Calculated properties

Formula	System	Functional	Remark	Migration energy of the Zn–vacancy pair on Ru sites along [2-1-10] [eV]	Migration energy of the Zn–vacancy pair on Ru sites along [01-10] [eV]
Zn diffusion along the coincidence-site-lattice interface between Ru(0001) and Ti-terminated TiN(111)	commensurate 16:13 interface supercell, rotated 13.9°, TiN strained 0.3%/0.3%	RPBE	the same calculation in r2SCAN missed its lab check; an idealized interface	1.96	1.96